Computed values

Al6PAs5 [C222, #21] / r²SCAN+D3(BJ)-ATM / heat of formation: -0.6 eV per atom
Se2Br [C2/m, #12] / HSE06+D3(BJ) / heat of formation: -0.1 eV per atom
K2BiIO6 [Fm-3m, #225] / HSE06 hybrid DFT (remark: doubtful: two programs disagree under PBEsol) / heat of formation: -1.1 eV per atom
RhNiAg4 [Pmmm, #47] / SevenNet-0 (machine-learned potential) / heat of formation: 0.2 eV per atom
Nb2Ru [I4/mmm, #139] / r2SCAN meta-GGA / heat of formation: -0.2 eV per atom
K2PdS2 [Cmc21, #36] / r²SCAN+rVV10 / heat of formation: -1.1 eV per atom
Al2BiSe [R-3m, #166] / HSE06 hybrid DFT / heat of formation: -0.1 eV per atom
K4OBrI [I4mm, #107] / DFT-LDA (remark: doubtful: it includes the strain energy of another functional's geometry) / heat of formation: -1.6 eV per atom
HPbSeBr [C2/m, #12] / SCAN (remark: doubtful: it includes the strain energy of another functional's geometry) / heat of formation: -0.5 eV per atom
NaLiMgSe2 [I-4m2, #119] / MACE-MPA-0+D3(BJ) (machine-learned potential) / heat of formation: -1.2 eV per atom
Cu5Ag [F-43m, #216] / DFT-LDA / heat of formation: 0.1 eV per atom
Mg3ZrIr4 [P4/mmm, #123] / BEEF-vdW / heat of formation: -0.6 eV per atom
Ta2Pt3 [I4/mmm, #139] / optB86b-vdW / heat of formation: -0.6 eV per atom
Ge3Si3C2 [Cm, #8] / r2SCAN meta-GGA / heat of formation: 0.3 eV per atom
Mg2ZrS2O2 [Cm, #8] / WC (remark: doubtful: it includes the strain energy of another functional's geometry) / heat of formation: -2.1 eV per atom
Cd4Cu4S7Se [P3m1, #156] / PET-OMAD-S (machine-learned potential) / heat of formation: -0.3 eV per atom